First-principles data

compound & space group & functional & Fermi-level DOS projected onto Hf 5d orbitals (per eV per Hf atom) & Fermi-level DOS projected onto P 3p orbitals (per eV per P atom) \\
\hline
HfP2 & I4/mcm & DFT-r2SCAN & 0.21 & 0.081 \\